First-principles data

* gas-phase reaction MoHCl3(NCMe)2 → MoCl2(NCMe)2 + HCl, NCMe: acetonitrile: ωB97M-V//PBE0-D3(BJ) (remark: not checked against measurements) Gibbs energy of reaction at 500 K and 1 bar 2 kJ/mol, Gibbs energy of reaction at 700 K and 1 bar -29 kJ/mol